Computed values

crystal & system & functional & remark & result \\
\hline
gas-phase protolysis TaH3Cp2 + CH3OH → TaH3(CH3O)Cp + CpH & - & ωB97X-D3(BJ) & - & distance between the newly bonded Ta and O atoms in the first product 1.87 Å; Mayer bond order of the new Ta-O bond in the first product 1.16; q$_{Hirshfeld}$(Ta) in product 1 0.41 e; new H–C bond length in the second product 1.11 Å; H-C Mayer BO (bond formed, product 2) 0.92 \\
alpha-germanium monoselenide & palladium-on-germanium substitution, at the chemical-potential limit giving the lowest formation energy, Δμ(Pd) = -0.91 eV, Δμ(Ge) = 0 eV (elemental references) & r2SCAN+rVV10 with HSE06 band edges & not checked against measurements & formation energy E$_f$ of the defect with charge 0 for a Fermi level at the top of the valence band 1.61 eV; formation energy E$_f$ of the defect with charge -1 for a Fermi level at the top of the valence band 2.17 eV; formation energy E$_f$ of the defect with charge -2 for a Fermi level at the top of the valence band 2.89 eV; formation energy E$_f$ of the defect with charge -3 for a Fermi level at the top of the valence band 4.34 eV; defect formation energy E^f for a mid-gap Fermi level 1.49 eV \\